DFT results

At the r2SCAN level, cubic zinc-blende ZnO with 66.7% of the cations substituted by Mg (zero stress, one Mg32Zn16O48 special quasirandom structure (SQS)) (remark: not checked against measurements) shows an energy relative to the wurtzite phase of 46.4 meV per formula unit. According to r2SCAN+rVV10, planar-constrained hexagonal h-AlN with 2.08% of the cations replaced by B (zero stress, one Al47BN48 special quasirandom structure (SQS)) (remark: not checked against measurements) has an energy relative to the wurtzite phase of 236.7 meV per formula unit. At the PBEsol level, GaN:Mg (rock salt, 6.25 cation% Mg, 2.08% of N sites vacant for charge compensation) (zero stress, one Ga45Mg3N47 special quasirandom structure (SQS)) (remark: the same calculation in r2SCAN+rVV10 missed its lab check) shows an energy relative to the wurtzite phase of 706.8 meV per formula unit. According to r2SCAN+rVV10, Zn-Hf codoped zincblende AlN with 25% and 25% of the cations replaced, respectively (zero stress, one Al24Zn12Hf12N48 special quasirandom structure (SQS)) (remark: not checked against measurements) has an energy relative to the wurtzite phase of 52.3 meV per formula unit. According to r2SCAN+rVV10, Li-V codoped zincblende AlN with 16.7% and 16.7% of the cations replaced, respectively (zero stress, one Al32Li8V8N48 special quasirandom structure (SQS)) (remark: not checked against measurements; a structure wasn't relaxed in its final electronic state; a structure has almost no gap, so the k-mesh may be too coarse; an electronic state is unsure; sensitive to the k-mesh or electronic state) has an energy relative to the wurtzite phase of 15.5 meV per formula unit. At the r2SCAN level, layered hexagonal (held flat) AlN with Y on 8.33% of the cation sites, with the dopants filling whole columns along c (stress-free, Al44Y4N48 cell) (remark: not checked against measurements) shows an energy relative to the wurtzite phase of 295.9 meV per formula unit. At the r2SCAN level, layered hexagonal AlN co-doped with 25 cat% Mg and 25 cat% Ti, held flat (zero stress, one Al24Mg12Ti12N48 special quasirandom structure (SQS)) (remark: not checked against measurements) shows an energy relative to the wurtzite phase of 25.2 meV per formula unit. At the LDA level, cubic zinc-blende Ga0.75Sc0.25N with 33.3% of the cations substituted by Al (zero stress, one Ga20Al16Sc12N48 special quasirandom structure (SQS)) (remark: not checked against measurements) shows an energy relative to the wurtzite phase of 60.3 meV per formula unit. At the HSE06 on r2SCAN+rVV10 geometries level, planar-constrained hexagonal h-Zn0.67Mg0.33O with 8.33% of the cations replaced by Sr (zero stress, one Zn28Mg16Sr4O48 special quasirandom structure (SQS)) (remark: not checked against measurements) shows an energy relative to the wurtzite phase of 84.8 meV per formula unit. According to LDA, AlN in the NaCl (B1) structure containing 12.5% boron on the metal sites (zero stress, one Al42B6N48 special quasirandom structure (SQS)) (remark: the same calculation in r2SCAN+rVV10 missed its lab check) has an energy relative to the wurtzite phase of 328.8 meV per formula unit. According to HSE06 on r2SCAN+rVV10 geometries, rock salt GaN with Ca on 4.17% of the cation sites and Ti on 4.17% of the cation sites (stress-free, one quasi-random Ga44Ca2Ti2N48 cell) (remark: the same calculation in r2SCAN+rVV10 missed its lab check) has an energy relative to the wurtzite phase of 822.6 meV per formula unit. According to PBEsol, planar-constrained hexagonal h-AlN with 25% of the cations replaced by Lu (zero stress, one Al36Lu12N48 special quasirandom structure (SQS)) (remark: not checked against measurements) has an energy relative to the wurtzite phase of 152.4 meV per formula unit. According to r2SCAN+rVV10, ZnO in the NaCl (B1) structure containing 25% strontium on the metal sites (zero stress, one Zn36Sr12O48 special quasirandom structure (SQS)) (remark: this method missed its lab check) has an energy relative to the wurtzite phase of 124.2 meV per formula unit. At the HSE06 on r2SCAN+rVV10 geometries level, planar-constrained hexagonal h-Al0.75Sc0.25N with 12.5% of the cations replaced by Lu (zero stress, one Al30Sc12Lu6N48 special quasirandom structure (SQS)) (remark: not checked against measurements) shows an energy relative to the wurtzite phase of 96.8 meV per formula unit. At the PBEsol level, rock-salt AlN co-doped with 8.33 at.% Ca and 8.33 at.% Ge (cation basis) (zero stress, one Al40Ca4Ge4N48 special quasirandom structure (SQS)) (remark: the same calculation in r2SCAN+rVV10 missed its lab check) shows an energy relative to the wurtzite phase of 255.5 meV per formula unit. At the HSE06 on r2SCAN+rVV10 geometries level, zinc blende GaN with Sc on 50% of the cation sites (stress-free, one quasi-random Ga24Sc24N48 cell) (remark: not checked against measurements) shows an energy relative to the wurtzite phase of 107.9 meV per formula unit. According to r2SCAN, layered hexagonal (held flat) GaN with Er on 33.3% of the cation sites (stress-free, one quasi-random Ga32Er16N48 cell) (remark: not checked against measurements) has an energy relative to the wurtzite phase of 258.1 meV per formula unit. According to PBEsol, planar-constrained hexagonal h-Al0.83Sc0.17N with 8.33% of the cations replaced by Gd (zero stress, one Al36Sc8Gd4N48 special quasirandom structure (SQS)) (remark: not checked against measurements) has an energy relative to the wurtzite phase of 128.6 meV per formula unit. According to PBEsol, Zn-Ti codoped zincblende GaN with 16.7% and 16.7% of the cations replaced, respectively (zero stress, one Ga32Zn8Ti8N48 special quasirandom structure (SQS)) (remark: not checked against measurements) has an energy relative to the wurtzite phase of -1.5 meV per formula unit. According to r2SCAN+rVV10, layered hexagonal (held flat) Ga0.75Sc0.25N with compensating vacancies on 4.17% of the cation sites and compensating vacancies on 4.17% of the N sites (zero stress, one Ga34Sc12N46 special quasirandom structure (SQS)) (remark: not checked against measurements) has an energy relative to the wurtzite phase of 276.0 meV per formula unit. At the LDA level, layered hexagonal GaN co-doped with 4.17 cat% Zn and 4.17 cat% Ti, held flat (zero stress, one Ga44Zn2Ti2N48 special quasirandom structure (SQS)) (remark: not checked against measurements) shows an energy relative to the wurtzite phase of 430.1 meV per formula unit. According to r2SCAN, layered hexagonal (held flat) Al0.83Sc0.17N with In on 16.7% of the cation sites (stress-free, one quasi-random Al32Sc8In8N48 cell) (remark: not checked against measurements) has an energy relative to the wurtzite phase of 227.4 meV per formula unit. According to LDA, cubic zinc-blende GaN with 41.7% of the cations substituted by Lu (zero stress, one Ga28Lu20N48 special quasirandom structure (SQS)) (remark: not checked against measurements) has an energy relative to the wurtzite phase of 69.4 meV per formula unit. At the HSE06 on r2SCAN+rVV10 geometries level, layered hexagonal (held flat) AlN with Zn on 12.5% of the cation sites and Hf on 12.5% of the cation sites (stress-free, one quasi-random Al36Zn6Hf6N48 cell) (remark: not checked against measurements) shows an energy relative to the wurtzite phase of 162.4 meV per formula unit.